With r2SCAN, we obtain for CaPt2Ge2 (P4/nmm) an average volume per atom of 18.9 Å3/atom.
With r2SCAN+D4, we obtain for C5H3N2Cl5 (P1) an average volume per atom of 15.7 Å3/atom.